Simulation summary

r²SCAN predicts that La2Ir4SnSi3 (P-4m2) has a La-5d N(E<sub>F</sub>) per eV per La atom of 0.48, a La-4f N(E<sub>F</sub>) per eV per La atom of 0.071, an Ir-5d N(E<sub>F</sub>) per eV per Ir atom of 0.36, a Sn-5s N(E<sub>F</sub>) per eV per Sn atom of 0.034, a Sn-5p N(E<sub>F</sub>) per eV per Sn atom of 0.36 and a Si-3p N(E<sub>F</sub>) per eV per Si atom of 0.26. r²SCAN gives ScYLa<sub>2</sub>P<sub>4</sub> (P2/m) a ħω_p of 1.06 eV, a Fermi velocity v<sub>F</sub> (rms) of 3.91 ×10⁵ m/s, a ρ·λ of 185 ×10⁻¹⁶ Ω m², a minimum plasma energy ħω_p of 0.99 eV, a maximum plasma frequency of 1.17 eV and a ρ × λ (best axis) of 155 ×10⁻¹⁶ Ω m².